Simulation summary

We ran HISS on a neutral Co vacancy (next to 4 Al and 4 Ga) in Co4GaAl3 (Pmmm) (32-atom cell) and found that its density of states within about 0.4 eV of the Fermi level is 0.163 states/eV per atom. We ran hybrid DFT (HSE06) on Bi substituting for As (4-fold site) in La2Pd4As3Te (P-4m2) (16.7% Bi) and found that its density of states within about 0.4 eV of the Fermi level is 0.352 states/eV per atom. We ran DFT (LDA) on tetragonal Al3Mn (P42/mnm) (remark: doubtful: it includes the strain energy of another functional's geometry) and found that its formation energy is -0.20 eV per atom. As measured, Al3Mn (phase not stated) has a formation enthalpy of -15.3 kcal/mol (298 K). We ran r²SCAN+D3(BJ) on a neutral Cs vacancy (V_Cs) in orthorhombic cesium metaphosphate (CsPO3) (Pnma) (40-atom host supercell, chemical potentials taken from the elemental phases) (remark: doubtful: the cell isn't fully relaxed) and found that its formation energy is 6.15 eV. When a neutral Sr interstitial (Sr_i) in triclinic Ga2LaSr (P-1) (simulation box of 32 atoms) is calculated with SOGGA, the density of states within about 0.4 eV of the Fermi level is 0.794 states/eV per atom. When monoclinic Cu6Ga5Sc3 (C2/m) is calculated with DFT (r2SCAN), the density of states within about 0.4 eV of the Fermi level is 0.471 states/eV per atom. We ran OFR2 on Hf3Zr5C4S2O2 (Pm) and found that its density of states within about 0.4 eV of the Fermi level is 0.287 states/eV per atom. When Pb replacing Ga (Pb_Ga) in orthorhombic copper gallium oxide (CuGaO2) (Pna21) (1 out of 8) is calculated with DFT (LDA), the net spin moment of the cell is 0.999 μB and the largest spin moment on one atom is 0.267 μB. When hexagonal SrZn5 (P6/mmm) is calculated with DFT (r2SCAN), the density of states within about 0.4 eV of the Fermi level is 0.358 states/eV per atom. We ran DFT-PBEsol on a neutral Pt interstitial in La3Pt4Ge4 (Immm) (33-atom cell, from the pure elements) and found that its formation energy is 0.03 eV. We ran DFT-PBEsol on monoclinic ordered Cs0.4Li0.6At (010) (C2/m) (4.8 Å slab) and found that its electron affinity is 2.33 eV. We ran hybrid DFT (HSE06) on tetragonal CsCu2F6Rb (I422) and found that its bulk modulus is 31 GPa. We ran DFT (r2SCAN) on Nb replacing Cu (Nb_Cu) in chalcopyrite copper gallium sulfide (1 out of 10) and found that its lattice constant a is 5.347 Å, its lattice constant c is 10.59 Å, its mean distance from the doped site to its 4 nearest neighbours is 2.376 Å and its change in volume per atom is 1.835 %. When a neutral Nb vacancy (V_Nb) (site 2 of 2) in trigonal C3Nb2Ta4 (P3m1) (36-atom host supercell, chemical potentials taken from the elemental phases) is calculated with PET-OMAD-S (machine-learned potential), the formation energy is 4.58 eV. When orthorhombic Ga3Sr2 (Cmcm) is calculated with DFT (r2SCAN), the density of states within about 0.2 eV of the Fermi level is 0.499 states/eV per atom. We ran HISS on trigonal Ag3LaSb2 (P-3m1) and found that its calculated band gap is 0.24 eV. We ran DFT (r2SCAN) on a (0001) film of Sc4Ir2Si (about 15 Å thick (on the ordered crystal's own axes), with Y for the outermost Sc) and found that its density of states within about 0.2 eV of the Fermi level is 0.473 states/eV per atom. We ran HISS+SOC on the (10-10) surface of ScAgTe2 (P-3m1) (10.8 Å film) and found that its electron affinity is 4.31 eV. When a neutral In vacancy (V_In) in cubic cobalt indate (CoIn2O4) (Fd-3m) (simulation box of 28 atoms) is calculated with DFT (r2SCAN), the mean outward shift of the defect site's first shell of neighbours is 0.188 Å and the largest shift of a host atom is 0.214 Å. When tetragonal Fe2NbV5 (I4/mmm) is calculated with DFT-PBEsol, the density of states within about 0.4 eV of the Fermi level is 0.851 states/eV per atom and the energy of mixing from Nb3Fe and V3Fe in the P4/mmm structure is 57.35 meV/atom. We ran r²SCAN+D4 on Cl replacing S (Cl_S) in triclinic HInS (P-1) (1 out of 8) and found that its substitution energy is 0.75 eV. We ran DFT (r2SCAN) on tetragonal ordered Cd0.25Zn0.75Te (P-4m2) and found that its lattice constant a is 4.388 Å and its lattice constant c is 12.52 Å. We ran r²SCAN+D3(BJ) on a neutral Al vacancy (V_Al) (site 2 of 2) in YAM (YAM) (simulation box of 60 atoms) and found that its net spin moment of the cell is 3 μB and its largest spin moment on one atom is 0.791 μB. We ran HISS on a film, in (001) orientation, of In2LaPd (film thickness ~11 Å) and found that its work function is 3.98 eV. When cubic Cu4HfZn (F-43m) is calculated with DFT (r2SCAN), the lattice constant a is 6.846 Å. When orthorhombic Ga3Y4Zn (010) (Imm2) (10.7 Å slab) is calculated with r²SCAN+SOC, the density of states within about 0.2 eV of the Fermi level is 0.942 states/eV per atom. We ran DFT (r2SCAN) on the (001) surface of CaNiGa4 (Pmma) (20.5 Å film) and found that its mean distance to the nearest neighbour is 2.540 Å, its distance between the film's outermost nuclei is 19.10 Å and its shortest distance between two atoms is 2.279 Å. When Ag replacing Ni (Ag_Ni) (site 2 of 2) in hexagonal Ni6SnZn (P-6m2) (1 out of 18) is calculated with DFT (LDA), the density of states within about 0.4 eV of the Fermi level is 1.200 states/eV per atom and the largest spin moment on one atom is 0.100 μB. When neutral H at an interstitial site (H_i) in rhombohedral Ba2BiO6Yb (R-3) (30-atom host supercell, chemical potentials taken from the elemental phases) is calculated with MS0 (remark: doubtful: it includes the strain energy of another functional's geometry), the formation energy is 1.02 eV. When hexagonal Ag2PdSn (11-20) (P-6m2) (7.5 Å slab) is calculated with r²SCAN+SOC, the calculated band gap is 0.00 eV. When orthorhombic As11Co6La6Ni6P (C222) is calculated with DFT (r2SCAN), the density of states within about 0.4 eV of the Fermi level is 0.564 states/eV per atom. When a neutral Y vacancy (V_Y) in cubic Mg3Y (Pm-3m) (simulation box of 32 atoms) is calculated with vdW-DF3-opt2 (remark: doubtful), the density of states within about 0.4 eV of the Fermi level is 0.823 states/eV per atom.